Simulation summary

Formula & Space group & System & Functional & Result \\
\hline
SrO$_{2}$ & I4/mmm & - & r2SCAN+rVV10 & net spin moment 0.00 Bohr magnetons per atom \\
Sc$_{3}$Ni$_{2}$Zn$_{3}$ & Cmcm & (114) facet, no spin & r²SCAN & E$_{surf}$ 1.41 J m⁻² \\
LiMgN & Pnma & - & diffusion Monte Carlo on cohesion (with LDA's fixed nodes) & atomisation energy per atom calculated with diffusion QMC 3.41 eV atom⁻¹ \\
ZnCoFe4O8 & R3m & - & r2SCAN+U & mass per unit volume 5.28 g/cc; formation energy with respect to competing phases 10 meV per atom \\
ordered CdTe$_{0.25}$Se$_{0.75}$ & P$\bar{4}$3m & - & HSE06, with r2SCAN's spin-orbit correction & computed band gap E$_{g}$ in the photovoltaic cell 1.24 eV \\
Mn$_{2}$TiGa & P4/mmm & - & r²SCAN & ΔH$_{f}$ -0.28 eV atom⁻¹ \\
Ag2MgGeS4 & Pmn21 & - & the RPA on the volume (on r2SCAN's orbitals) & RPA equilibrium volume 22.16 Å3/atom \\
Mg$_{5}$O$_{4}$(OH)$_{2}$ & P$\bar{3}$m1 & - & r2SCAN+rVV10 & shear modulus of elasticity 68 GPa; Young's modulus of elasticity 166 GPa \\